Simulation summary

hexagonal CuAl (P6/mmm, #191), cell parameters taken from NiAl by SCAN => DOS within ~0.2 eV of EF 0.253 states/eV per atom
trigonal Au5Cu (P-3m1, #164) by LDA (VWN) => DOS within ~0.2 eV of EF 0.297 states/eV per atom
orthorhombic Ta2RuAl (Immm, #71) by WC => DOS within ~0.2 eV of EF 0.680 states/eV per atom, Fermi velocity averaged over the Fermi surface 3.853 10⁵ m/s
rhombohedral GaGeSi6 (R3, #146) by PBEsol => DOS within ~0.2 eV of EF 0.199 states/eV per atom
tetragonal CaAg2Ge2 (I4/mmm, #139) by LAK => DOS within ~0.2 eV of EF 0.303 states/eV per atom
tetragonal ZrTaSi (I4/mmm, #139), shear strain of +4.5% between the [001] and [100] directions by LDA => DOS within ~0.2 eV of EF 0.487 states/eV per atom, strain energy 9.609 meV atom⁻¹, σ_shear 3.932 GPa
cubic TiRh3 (Pm-3m, #221), uniaxial [001] strain of +3%, laterally clamped by rSCAN => DOS within ~0.2 eV of EF 0.918 states/eV per atom, Fermi velocity averaged over the Fermi surface 4.078 10⁵ m/s, strain energy 13.97 meV atom⁻¹, axial stress under uniaxial loading (tensile positive) 10.50 GPa
cubic Ta3CrRu4 (Im-3m, #229), cell parameters taken from V3CrRu4 by WC => DOS within ~0.2 eV of EF 0.661 states/eV per atom, spin polarisation near the Fermi level 31.40 %, largest local magnetic moment (spin contribution) 2.632 μ_B